Calculated properties

Q: What does DFT (r2SCAN) give for wurtzite GaN with B on 25% of the cation sites (stress-free, one quasi-random Ga36B12N48 cell, uniform polarization reversal through the layered hexagonal structure) (remark: not checked against measurements)?
A: The activation barrier for ferroelectric switching is 332.4 meV per formula unit and the energy of the switched state relative to the initial state, with the dopant sites unchanged is -0.7 meV per formula unit.

Q: What does HSE06 on r²SCAN+rVV10 geometries give for polar orthorhombic (Pca21) HfO2 with Si on 6.25% of the cation sites ((111) film at 0% biaxial strain, one quasi-random Hf30Si2O64 cell, uniform polarization reversal with oxygen crossing the cation planes, through Pbcm) (remark: not checked against measurements)?
A: The activation barrier for ferroelectric switching is 215.0 meV per formula unit.

Task: estimate the DFT (r2SCAN) result for cation–anion codoped Pca2₁ ZrO2 (Ga on 3.12% of cation sites, F on 1.56% of anion sites) (unstressed, one Zr31GaO63F SQS, +P to −P along the lowest unconstrained path located, 32 f.u. switched) (remark: not checked against measurements).
Answer: activation barrier for ferroelectric switching 32.1 meV per formula unit

Task: estimate the DFT (LDA) result for Pca21-phase HfO2 with Zr on 25% of cation sites, the Zr dopants taking adjacent cation planes normal to the polar phase's c axis in succession (zero stress, Hf24Zr8O64 supercell, homogeneous switching with the polar and spacer layers exchanging roles) (remark: not checked against measurements; another path to the same state is lower).
Answer: activation barrier for ferroelectric switching 138.3 meV per formula unit